Computed values

| compound | symmetry | functional | volume [Å³/atom] |
|---|---|---|---|
| YHf2NbO8 | I-4 | MACE-MPA-0 (machine-learned potential) | 11.9 |
| CGeSi2 | P63mc | DFT-LDA | 14.7 |